Within DFT-PBEsol, Nb3Au2 (space group I4/mmm, #139) is found to have an average DOS within approximately ±0.2 eV of the Fermi level of 0.677 states/eV per atom, a polarization-averaged intraband plasma energy of 4.392 eV, an unscreened plasma energy in the basal plane of 4.711 eV, a c-axis Drude plasma frequency of 3.671 eV, an orientationally averaged ρλ figure of merit of 11.75 10⁻¹⁶ Ω m² and a basal-plane ρλ of 10.33 10⁻¹⁶ Ω m².

Within DFT-PBEsol, Lu2Ni2GeSi (space group P-6m2) is found to have an average volume per atom of 16.3 Å3/atom.

Within PET-OMAD-S (machine-learned potential), ordered Mg0.5Cd0.5SiP2 (space group I-4, #82) is found to have a c44 of 47.14 GPa, a Poisson's ratio (Voigt–Reuss–Hill average) of 0.334, a vL (polycrystal) of 6.073 km/s, a polycrystalline shear wave velocity of 3.033 km/s and a ΘD (elastic) of 368.3 K.

Within MACE-MPA-0 (machine-learned potential), 15R-silicon carbide (space group R3m, #160) (biaxially strained by +1.6% in the (11-20) plane, cell otherwise fixed) (remark: without LO-TO splitting) is found to have a highest-frequency Γ mode without LO–TO splitting of 827 cm-1. Experiment gives unstrained SiC (15R, R3m) a highest zone-centre phonon of 965 cm⁻¹ (Raman).

Sc2CH2 (space group P-3m1) (-0.5% biaxial strain in the (0001) plane) was studied in DFT-r2SCAN, where its out-of-plane strain normal to (0001) equals 0.284 %.

Within PBEsol+D3(BJ), BaSrTe2 (space group R-3m) (remark: doubtful: it includes the strain energy of another functional's geometry) is found to have an energy per atom referenced to the P4/mmm structure of -19.07 meV per atom.

Within DFT (LDA), ordered Ge0.5Si2.5C (space group Pmm2, #25) is found to have an average volume per atom of 14.6 Å3/atom.

Within DFT-PBEsol, CsYIn2I6 (space group R3, #146) is found to have a hole effective mass (harmonic mean over directions) of 0.594 m_0, a shear modulus (VRH average) of 1.71 GPa, a Hill Young's modulus EH of 4.87 GPa, a c11 of 13.85 GPa, a c12 of 12.61 GPa and a c13 of 9.34 GPa.

Within MACE-MPA-0 (machine-learned potential), Sr2Sn3O8 (space group C2/m, #12) is found to have a bulk modulus of 100 GPa.

Y2RhAgAl4 (space group Amm2) was studied in MS0, where its formation energy from the elements equals -0.71 eV atom⁻¹.

Within MS-PBEl, Zr4RhGa (space group I422) is found to have an average DOS within approximately ±0.2 eV of the Fermi level of 0.875 states/eV per atom.

Within HSE03+SOC, NaCaMgInBr6 (space group R3, #146) is found to have a c33 of 29.49 GPa, a c44 of 10.58 GPa, a Poisson's ratio (Voigt–Reuss–Hill average) of 0.324, a vL (polycrystal) of 3.135 km/s, a polycrystalline shear wave velocity of 1.601 km/s and a ΘD (elastic) of 169.3 K.

pyrite-type SiN2 was studied in DFT-r2SCAN, where its formation energy from the elements equals -0.63 eV atom⁻¹.

Mo2SiC (space group Imm2, #44) was studied in DFT-PBEsol, where its bulk modulus equals 292 GPa.

TiSiO4 (titanium orthosilicate) (space group F-43m, #216) (biaxially strained by +3% in the (001) plane, cell otherwise fixed) was studied in PBE0, where its calculated bandgap energy equals 6.08 eV.

ZrGeO4 (zirconium germanate) (space group C222_1, #20) (lattice fixed to that of TiGeO4) was studied in DFT-PBEsol, where its nearest-neighbor distance averaged over all atoms equals 1.778 angstrom and its mean bond length between the Zr site and its 4 nearest neighbours equals 1.948 angstrom.